Simulation summary

Within G0W0 from r²SCAN, before the exciton, MgGa$_2$SiP$_4$ (Pmn2$_1$) is found to have a calculated QP gap E$_g$ (G₀W₀, no e–h interaction) of 2.45 eV.